DFT results

At the r2SCAN+SOC level, the (11-20) facet of La1 S1 Se1 Tl1 (R3m) (10.7 Å thick layer) (remark: doubtful: it includes the strain energy of another functional's geometry) shows a specific surface energy of 0.62 J m⁻².
According to HSE06, the (100) facet of Br5 Na3 Tl2 (C2/m) (12.6 Å thick layer) has a specific surface energy of 0.17 J m⁻².
According to r2SCAN+SOC, the (001) facet of Ba1 Ir2 (P4_332) (10.0 Å thick layer) has a specific surface energy of 1.40 J m⁻².
According to HSE12s, the (110) surface of Y3ScIn4 (P4/mmm) (7.7 Å film) (remark: doubtful: it includes the strain energy of another functional's geometry) has a specific surface energy of 0.94 J m⁻².
At the r2SCAN+D3(BJ) level, the (100) surface of Cs4RhO4 (I4/m) (12.9 Å film) (remark: not the ground state) shows a specific surface energy of 0.48 J m⁻².
At the MS-PBEl level, the (110) facet of O3 Pb1 Zr1 (P2_1/c) (8.7 Å thick layer) (remark: doubtful: it includes the strain energy of another functional's geometry) shows a specific surface energy of 0.64 J m⁻².
According to LDA, the (11-20) facet of As1 Cu1 Sr1 (P-6m2) (10.4 Å thick layer) (remark: doubtful: it includes the strain energy of another functional's geometry) has a specific surface energy of 1.04 J m⁻².
According to r2SCAN+D3(BJ)-ATM, the (100) facet of Ag1 Al2 Cu4 (I4/mmm) (7.5 Å thick layer) (remark: doubtful: it includes the strain energy of another functional's geometry) has a specific surface energy of 1.88 J m⁻².
According to PET-OMat-S (machine-learned potential), the (100) facet of Ga1 Rh1 V2 (I4/mmm) (8.2 Å thick layer) has a specific surface energy of 2.01 J m⁻².
According to PET-OMat-S (machine-learned potential), the (110) facet of Cr1 Cs2 F6 Na1 (Fm-3m) (6.1 Å thick layer) has a specific surface energy of 0.32 J m⁻².
According to HSE06, the (100) facet of C4 Mo1 Ti4 (I4/m) (10.1 Å thick layer) (remark: doubtful: it includes the strain energy of another functional's geometry) has a specific surface energy of 2.74 J m⁻².
At the PBEsol level, the (100) facet of Au6 Cu3 Ga2 (P-1) (9.1 Å thick layer) shows a specific surface energy of 1.16 J m⁻².
At the r²SCAN level, the (110) facet of Z-phase NbCrN (6.4 Å thick layer) shows a specific surface energy of 2.33 J m⁻².
At the PBEsol level, the (100) surface of ScMnGe (P4/nmm) (9.5 Å film) shows a specific surface energy of 1.95 J m⁻².
According to HSE06, the (010) facet of Hf2 N6 Nb1 Sc3 (C2/m) (4.7 Å thick layer) (remark: doubtful: it includes the strain energy of another functional's geometry) has a specific surface energy of 3.17 J m⁻².
At the PET-MAD-S 1.6 (machine-learned potential) level, the (100) facet of As1 Ga4 In1 Sb4 (Imm2) (8.7 Å thick layer) shows a specific surface energy of 0.55 J m⁻².
According to PBEsol, the (110) facet of Co1 Ge1 Mg1 Ru1 (F-43m) (10.4 Å thick layer) has a specific surface energy of 1.75 J m⁻².
At the MACE-MPA-0 (machine-learned potential) level, the (101) surface of Ba5CaMg4 (P4/mmm) (16.7 Å film) shows a specific surface energy of 0.41 J m⁻².
At the r2SCAN+SOC level, the (100) facet of Pd3 W1 (Pmmn) (9.0 Å thick layer) (remark: doubtful: it includes the strain energy of another functional's geometry) shows a specific surface energy of 2.02 J m⁻².
At the PBEsol level, the (110) facet of I1 Nb1 Se1 (F-43m) (9.4 Å thick layer) (remark: doubtful: the reference from which the result counts may be unsound) shows a specific surface energy of 0.84 J m⁻².
According to vdW-DF-cx, the (001) facet of N1 Nb3 (Pnma) (8.1 Å thick layer) (remark: doubtful: it includes the strain energy of another functional's geometry) has a specific surface energy of 2.95 J m⁻².
According to HSE06, the (110) facet of Ge1 In2 Te1 (I-42d) (6.8 Å thick layer) has a specific surface energy of 0.44 J m⁻².
According to PBEsol, the (001) facet of C1 Sc4 Sn2 (I4/mmm) (7.4 Å thick layer) has a specific surface energy of 0.70 J m⁻².
According to r²SCAN, the (010) facet of C4 Hf3 W1 (C2/m) (4.8 Å thick layer) has a specific surface energy of 3.54 J m⁻².
At the r2SCAN+D3(BJ)-ATM level, the (010) surface of MgHg2SSe2 (Cmc21) (3.6 Å film) shows a specific surface energy of 0.34 J m⁻².
According to PET-OMat-S (machine-learned potential), the (010) facet of Ga5 Ni1 Sc6 (Cmmm) (20.8 Å thick layer) has a specific surface energy of 1.06 J m⁻².
At the SevenNet-0 (machine-learned potential) level, the (010) facet of Bi1 Ga2 O8 Sb1 (Cmmm) (10.0 Å thick layer) shows a specific surface energy of 0.34 J m⁻².
According to HSE12, the (110) facet of Nb2 Ru3 Y1 (P4/mmm) (6.7 Å thick layer) (remark: doubtful: it includes the strain energy of another functional's geometry) has a specific surface energy of 2.19 J m⁻².
According to rMS-RPBEl, the (10-10) facet of Bi1 Mg5 (P-62m) (19.2 Å thick layer) (remark: doubtful: it includes the strain energy of another functional's geometry) has a specific surface energy of 0.70 J m⁻².
According to LDA, the (110) facet of Al4 Ru1 Sc5 (P4/mmm) (4.7 Å thick layer) (remark: doubtful: it includes the strain energy of another functional's geometry) has a specific surface energy of 1.75 J m⁻².
According to r²SCAN, the (100) surface of RbNbAsO5Cl (P4/nmm) (10.0 Å film) has a specific surface energy of 0.52 J m⁻².
At the r2SCAN+SOC level, the (11-20) facet of Br2 Ca1 Hg1 (R-3m) (10.4 Å thick layer) (remark: doubtful: it includes the strain energy of another functional's geometry) shows a specific surface energy of 0.19 J m⁻².